Calculated properties

Task: estimate the r²SCAN result for the (10-10) surface of ZnO [P63mc] (ending in ZnO over Zn2O2).
Answer: surface energy σ 1.25 J/m2

Q: What does r²SCAN with HSE06 band edges give for Mn on Sc's site in CaSc2TiO6 [R3] (site 3a at 0 0 0.22) (remark: further charges may be stable)?
A: The E(+2/+1) - E_VBM is 0.69 eV, the E_CBM - E(+2/+1) is 4.52 eV, the E(+1/0) - E_VBM is 2.95 eV, the E_CBM - E(+1/0) is 2.26 eV, the E(0/-1) - E_VBM is 3.33 eV and the E_CBM - E(0/-1) is 1.87 eV.

Task: estimate the HSE06 result for a substitutionally disordered alloy of Ca₀.₅Sr₀.₅WO₄ [I4₁/a, No. 88].
Answer: theoretical VBM–CBM gap 5.88 eV

Task: estimate the HSE06 result for a H interstitial in AlN.
Answer: spin magnetic moment in the +1 charge state 0 Bohr magnetons and spin magnetic moment in the -1 charge state 0 Bohr magnetons

Task: estimate the r²SCAN result for the (001) surface of MgZr2Ti [P4/mmm] (ending in Zr over Ti).
Answer: WF 3.92 eV

Task: estimate the r²SCAN+rVV10 with HSE06 band edges result for F substituting for Te in Rb₂ScTbTe₄ [P2/m, No. 10] (site 2m at 0.24 0 0.7) (remark: 4f levels left out).
Answer: E(+1/0) - E_VBM 1.66 eV and E_CBM - E(+1/0) 0.05 eV

Q: What does r²SCAN give for O₆RhSr₄ [R-3c, No. 167]?
A: The volume per atom is 14.7 Å³ per atom.

Q: What does r²SCAN give for the (110) facet of A15 Mo₃Pt (outermost layer Pt, subsurface Mo and, on the other side, outermost layer Mo, subsurface Mo and Mo)?
A: The averaged surface energy E_surf is 3.17 J/m2 and the average isotropic surface stress (positive = tensile) is 2.8 N/m.

Task: estimate the r²SCAN+U result for the (011) facet of BaCo₄O₁₂Sr₃ [P1, No. 1] (outermost layer BaSr, subsurface 2 O and, on the other side, outermost layer 2 Sr, subsurface 2 O).
Answer: averaged surface energy E_surf 0.67 J/m2 and average isotropic surface stress (positive = tensile) 1.0 N/m

Task: estimate the r²SCAN+rVV10 result for the (11-1) surface of C12H12Cl4Cu2N6 [C2/c] (ending in H (out of 3 H) over 2 H (out of 3 H) and 2 H, from the bulk band edges).
Answer: electron affinity 4.34 eV

Task: estimate the r²SCAN+rVV10 with HSE06 band edges result for the Se vacancy in HgMgSe₄Zn₂ [I-42m, No. 121] (in the growth that favours it most).
Answer: midgap formation energy 1.85 eV

Q: What does r²SCAN with HSE06 band edges give for N substituting for O in La₂O₆RhY [P2₁/c, No. 14] (site 4e at 0.37 0.21 0.06)?
A: The E(0/-1) - E_VBM is 1.58 eV and the E_CBM - E(0/-1) is 2.05 eV.

Task: estimate the r²SCAN with HSE06 band edges result for P substituting for As in CdSb-type AsZn (in the growth that favours it most).
Answer: midgap formation energy 0.15 eV

Task: estimate the HSE06 result for a substitutionally disordered alloy of Cu₂ZnSiSe₂S₂ [Pmn2₁, No. 31].
Answer: energy of the lowest conduction band near the k-point (0, 0, 0.4) above the valence-band top 2.49 eV

Q: What does HSE06 give for F on O's site next to N on O's site in rutile GeO2 [P42/mnm] (remark: shallow levels aren't counted)?
A: The most negative stable charge state is 0 e.

Task: estimate the r²SCAN result for the (0001) facet of CGaTa₂ [R3m, No. 160] (outermost layer Ga, subsurface Ta and C).
Answer: WF 4.53 eV

Task: estimate the r²SCAN result for a substitutionally disordered alloy of Al₀.₂₅₄Cu₀.₇₄₆ [Fm-3m, No. 225].
Answer: volume per atom 12.2 Å³ per atom

Task: estimate the r²SCAN+rVV10 with HSE06 band edges result for Cl substituting for S in InP₃Rb₆S₁₄ [C2/c, No. 15] (site 8f at 0.07 0.05 0.35, in the growth that favours it most).
Answer: energy of formation for net charge +1 with the electron chemical potential at the VBM -0.06 eV, energy of formation for net charge 0 with the electron chemical potential at the VBM 1.53 eV and energy of formation for net charge -1 with the electron chemical potential at the VBM 3.25 eV

Q: What does r²SCAN give for the (010) surface of Sc2RhB6 [Pbam] (ending in B over B and Sc and, on the other side, ending in B over B)?
A: The averaged surface energy E_surf is 3.04 J/m2 and the average isotropic surface stress (positive = tensile) is 2.2 N/m.

Task: estimate the r²SCAN result for the (100) facet of Hf₂N₂O [I4/mmm, No. 139] (outermost layer Hf2N2O, subsurface Hf2N2O).
Answer: outward displacement of the outermost Hf atoms relative to the slab centre -0.10 Å, outward displacement of the outermost N atoms relative to the slab centre 0.00 Å and outward displacement of the outermost O atoms relative to the slab centre -0.06 Å

Task: estimate the r²SCAN result for the (20-1) facet of F₇PaRb₂ [C2/c, No. 15] (outermost layer a half layer of F, subsurface a half layer of F and F).
Answer: tensile surface stress τ averaged over in-plane directions 0.1 N/m

Task: estimate the HSE06 result for N substituting for Te in CsHgLiTe₂ [I-4m2, No. 119].
Answer: E(0/-1) - E_VBM 1.13 eV and E_CBM - E(0/-1) 0.38 eV

Q: What does HSE06 give for a Ga interstitial in monoclinic Ga₂O₃?
A: The metastable E(+3/+2) - E_VBM is 3.62 eV, the metastable E_CBM - E(+3/+2) is 0.56 eV, the metastable E(+2/+1) - E_VBM is 3.51 eV and the metastable E_CBM - E(+2/+1) is 0.67 eV.

Task: estimate the r²SCAN with HSE06 band edges result for the Tb vacancy in O₄PTb [I4₁/amd, No. 141].
Answer: N_unpaired (excluding 4f, q = -2) 1 and N_unpaired (excluding 4f, q = -3) 0.00